Computed values

[r²SCAN+rVV10] Ge(100)-(2×1) with one OH and one H on each dimer, all OH on the same side of the dimer row, after replacing 1.6 OH per nm² by F, 1.28 nm² supercell: mean Bader charge (added F bonded to 1 Ge) = -0.72 e, mean F-Ge bond length (added F bonded to 1 Ge) = 1.759 Å